Computed values

TiTaB4 (P6/mmm); r²SCAN; volume-specific absorption cross-section σ_abs/V of a small sphere in H₂O (400–700 nm) 18 μm²/μm³; volume-specific absorption cross-section σ_abs/V of a small sphere in H₂O (700–1350 nm) 5.4 μm²/μm³